Calculated properties

Calculations on Lu4O5 (I212121) with r²SCAN+rVV10 yield a formation enthalpy of -3.6 eV atom⁻¹.
With r²SCAN, we obtain for HfNbNi2 (P-1, no. 2) a formation enthalpy of -0.3 eV atom⁻¹.
With HSE06, we obtain for Y2CoVN4 (C2/m, no. 12) a formation enthalpy of -1.2 eV atom⁻¹.
Calculations on Ba2Ca3O5 (P-3m1, no. 164) with r²SCAN yield a formation enthalpy of -3.0 eV atom⁻¹.
Calculations on Nd2Tb4O8(O2) (C2/m) with r²SCAN yield a formation enthalpy of -3.5 eV atom⁻¹.
Calculations on Hf3GeC2 (P6_3/mmc, no. 194) with r²SCAN yield a formation enthalpy of -1.0 eV atom⁻¹.
With r²SCAN, we obtain for Y2MnNi (I4_1md, no. 109) a formation enthalpy of -0.2 eV atom⁻¹.
Calculations on pseudowollastonite-type barium metagermanate (C2/c, no. 15) with HSE06 yield a formation enthalpy of -2.4 eV atom⁻¹.
With r²SCAN, we obtain for ZrTa2C (P6_3/mmc, no. 194) (nonmagnetic calculation) a formation enthalpy of -0.4 eV atom⁻¹.
With r²SCAN, we obtain for Mo3N4 (P-31m, no. 162) a formation enthalpy of -0.5 eV atom⁻¹.
Calculations on VPdCuP2 (P21/m) with r²SCAN+rVV10 yield a formation enthalpy of -0.4 eV atom⁻¹.
With r²SCAN, we obtain for YCoSi2 (Immm, no. 71) a formation enthalpy of -0.7 eV atom⁻¹.
With r²SCAN, we obtain for Zr3Ag2B4 (R-3m, no. 166) a formation enthalpy of -0.7 eV atom⁻¹.
With r²SCAN, we obtain for Ti2MoGa (Fm-3m, no. 225) a formation enthalpy of -0.4 eV atom⁻¹.
With r²SCAN, we obtain for Ca4C3 (P6/mmm) a formation enthalpy of 0.1 eV atom⁻¹.
With r²SCAN+U, we obtain for Cu2Co3O4 (Pc) a formation enthalpy of -1.0 eV atom⁻¹.
Calculations on YFeBe (Pnma, no. 62) with r²SCAN yield a formation enthalpy of 0.1 eV atom⁻¹.
Calculations on YbSiBr6 (P-1, no. 2) with r²SCAN+rVV10 yield a formation enthalpy of -1.4 eV atom⁻¹.
Calculations on Ca4SiO2 (Pnma) with r²SCAN yield a formation enthalpy of -1.8 eV atom⁻¹.
Calculations on SrLa3SbSe4 (C2/c) with r²SCAN yield a formation enthalpy of -2.1 eV atom⁻¹.
With HSE06, we obtain for KLiLa5MoTc4O18 (Pc) a formation enthalpy of -2.5 eV atom⁻¹.
Calculations on SrB2TeO6 (P21/c) (no spin) with r²SCAN yield a formation enthalpy of -2.3 eV atom⁻¹.
With r²SCAN, we obtain for Ti2VGa (Fm-3m, no. 225) a formation enthalpy of -0.3 eV atom⁻¹.
With r²SCAN+rVV10, we obtain for BiAsS3 (Pnma) a formation enthalpy of -0.3 eV atom⁻¹.